DFT results

## GdAl, (110) thin film, thickness ≈ 8 Å, In substituted for the outermost Al
DFT-PBEsol results
work function: 3.77 eV

## PdNiAuIn2 in P3m1, (11-20) surface, 8.7 Å film
HISS results
work function: 4.40 eV

## CaScPt₂Ga₂(11-20) slab in #164, thickness t = 6.6 Å
DFT-r2SCAN results
work function: 3.62 eV

## MgAg3Zn3, (0001) film, about 9 Å thick (on the ordered crystal's own axes), with Hg for the outermost Ag
optPBE-vdW results
work function: 4.42 eV

## NiBiSe in P213, (001) surface, 12.3 Å film
TM results
work function: 4.35 eV

## ZrV2Te6, Bi substituting for Te (next to 2 V and 1 Zr) in a sheet, 1 in 18
DFT-HSE06 results
remark: doubtful
work function: 5.22 eV

## B2 LuCd(110) slab, thickness t = 12.8 Å
DFT-HSE06 results
work function: 3.90 eV

## TiPtSi₂(010) slab in #31, thickness t = 11.1 Å
DFT-PBEsol results
work function: 4.04 eV

## WAs₂(010) slab in #12, thickness t = 8.2 Å
DFT-r2SCAN results
work function: 4.89 eV

## TiCoGa₂, (001) thin film, with a thickness of about 9 Å, orientation given in the ordered crystal's own axes
DFT-r2SCAN results
work function: 4.36 eV

## VPt₈(110) slab in #139, thickness t = 17.6 Å
DFT-r2SCAN results
work function: 5.44 eV

## MnAsS4, sheet
DFT (LDA) results
work function: 5.60 eV

## BaNiSi(001) slab in #64, thickness t = 15.0 Å
DFT-r2SCAN results
work function: 3.76 eV

## Ti₅Mo(001) slab in #2, thickness t = 13.2 Å
r2SCAN+SOC results
work function: 4.29 eV

## SrMgIrO₆(11-20) slab in #149, thickness t = 7.8 Å
DFT-PBEsol results
work function: 5.04 eV

## LaAuCu₂(11-20) slab in #160, thickness t = 8.6 Å
DFT-PBEsol results
work function: 3.78 eV

## Ag₄Cu(110) slab in #123, thickness t = 8.1 Å
DFT-HSE06 results
work function: 4.10 eV

## WMoSi₂(110) slab in #99, thickness t = 6.7 Å
DFT-HSE06 results
work function: 4.48 eV

## Zr₂ZnN(100) slab in #63, thickness t = 8.1 Å
DFT-r2SCAN results
work function: 3.13 eV

## SrIr₂Ge₂(100) slab in #139, thickness t = 6.3 Å
HISS results
work function: 3.94 eV

## Sr₃P₂(10-10) slab in #164, thickness t = 8.8 Å
WC results
work function: 3.48 eV

## Pd2Te3 in R-3c, (10-11) surface, 5.8 Å film
MGGAC results
work function: 5.15 eV

## ScCr₆Ge₆(10-11) slab in #191, thickness t = 3.8 Å
DFT (LDA) results
remark: doubtful: the cells may be in different spin or electronic states, so their differences needn't come from the stated change
work function: 4.84 eV

## MnFe₂Co(110) slab in #25, thickness t = 10.2 Å
DFT-HSE06 results
work function: 3.95 eV